First-principles data

We ran ωB97X-D3(BJ) on the reactant complex (RC) for the ligand-exchange reaction NbI5 + SiH(CH3)3 → NbHI4 + SiI(CH3)3 in the gas phase (singlet) and found that its length of the Nb–I bond that is cleaved in the reaction is 2.66 Å, its Nb-I Mayer bond order (bond broken by the reaction) is 1.22, its length of the Si–H bond that is cleaved in the reaction is 1.52 Å, its Si-H Mayer bond order (bond broken by the reaction) is 0.59, its distance between the Nb and H atoms that become bonded in the reaction is 1.98 Å and its Mayer bond index of the Nb-H bond that the reaction creates is 0.22.
We ran rev-vdW-DF2//r²SCAN+rVV10 on the reaction O-H* + TiCl4 → O-TiCl3* + HCl (first ligand exchange) on OH/H-terminated Ge(100)-(2×1), one of each per dimer, with all OH groups on the same side of the dimer row (1.28 nm² cell) (remark: not checked against measurements) and found that its binding energy before reaction (negative if bound) is -1.04 eV, its E_rxn (separated products vs. separated reactants) is -0.45 eV, its product-complex energy relative to the separated reactants (products adsorbed, not yet desorbed) is -0.70 eV and its energy cost of desorbing the gaseous product from the surface is 0.26 eV.
When Bi at the In position in bixbyite indium(III) oxide (charge +1, spin 1/2, on the In site with 6 O at a mean 2.19 Å, about C2 symmetry, nucleus: In with 6 O at 2.11 to 2.26 Å, 3.44 Å from the atom with the most spin, mean of 2 alike) is calculated with HSE, the CQ(¹¹⁵In) is 155 MHz, the ηQ is 0.51, the spin-up minus spin-down electron count in the atom's Voronoi cell is -0.001 electrons, the s-orbital spin population in the atom's PAW sphere is -0.001 electrons and the Np↑ − Np↓ in the atom's PAW sphere is -0.002 electrons.
We ran HSE06 ΔSCF on r²SCAN+rVV10 geometries on a surface N atom (bonded to 3 Ga, and to F of the adsorbate; 0.1 Å below the adsorbate-free surface's top heavy atom) beside reacted SF6 (split into F3S (on N), F (on N) and 2 × F (on Ga)) on bare (10-10) face of GaN (coverage 1.01 per nm²) (remark: its lab check passed, but had no case like this; other products may be lower; less sure, as electrons probably drifted into a level that the hole pulls down) and found that its BE(N 1s) relative to E_vac of the surface prior to adsorption (single-line experimental calibration) is 404.57 eV and its XPS chemical shift of N 1s from the substrate component is 2.78 eV.
When the reaction O-H* + O-Si(SiCl3)Cl2* → (O)2Si(SiCl3)Cl* + HCl (later ligand exchange; following O-H* + Si2Cl6 → O-Si(SiCl3)Cl2* + HCl; the grafted Si is bonded to one OH of the surface; SiCl3 = trichlorosilyl) on (-111) surface of monoclinic HfO2, hydroxylated with 2.3 terminal and 2.3 bridging OH per nm² (1.31 nm² cell) is calculated with rev-vdW-DF2//r²SCAN+rVV10 (remark: not checked against measurements; a surface group had already gained or lost an atom, unlike in the equation; the starting fragment isn't quite the equation's), the ΔE_rxn (to separated products) is 0.84 eV.
When an O vacancy with Mg in place of Hf beside it near the interface of amorphous HfO2 on amorphous SiO2 (0.3 Å into the amorphous HfO2 from interface 1) is calculated with TASK (remark: one site in one model; a metastable level in HSE06; the same calculation in HSE06 missed its lab check), the -1/-2 CTL referenced to the VBM of amorphous HfO2 is 3.35 eV.
When solute Na atoms in ditantalum nitride (P-31m) (rich limits set by the pure elements or spontaneous vacancies, ignoring other compounds) is calculated with PBEsol on r²SCAN geometries (remark: not checked against measurements), the activation energy for interstitial diffusion at equilibrium under Ta-rich conditions, referenced to the most stable site is 6.84 eV and the activation energy for interstitial diffusion at equilibrium under N-rich conditions, referenced to the most stable site is 8.42 eV.
We ran optB88-vdW//rev-vdW-DF2 on AlH(CH3)2 adsorbed on Al/Ir-terminated IrAl(110) precovered with 7.8 Cl per nm² (1.02 nm² cell) (remark: the same calculation in rev-vdW-DF2 missed its lab check on clean surfaces; an adsorbed state may be short-lived; it may split as it lands) and found that its energy of adsorption (negative = exothermic) is -1.76 eV.